compound & space group & case & functional & result \\
\hline
rhombohedral strontium scandium bismuth oxide Sr2ScBiO6 & R-3 & point defect Ba_Sr, 1 in 8 & HSE06 & calculated largest Eg near the Fermi energy 3.714 eV; calculated HOMO-LUMO gap 3.714 eV \\
rhombohedral calcium zirconium oxide CaZrO3(10-11) slab & R-3 & 9.2 Å film & HSE12s & calculated electronic band gap 5.15 eV \\